Computed values

Task: estimate the AM05 result for CaSbN (P21/m).
Answer: calculated VBM–CBM gap 0.0 eV

Task: estimate the HSE06 hybrid DFT result for Cu2SrO3 (Pmmn) (uniaxial strain ε = -0.5% along [001]).
Answer: calculated VBM–CBM gap 0.0 eV

Task: estimate the DFT-LDA result for Zn2SnMgO4 (Pmm2).
Answer: calculated VBM–CBM gap 1.3 eV

Q: What does HSE06 hybrid DFT give for ordered Cs0.5Na0.5MgAs0.5P0.5 (Imm2)?
A: The calculated VBM–CBM gap is 1.6 eV.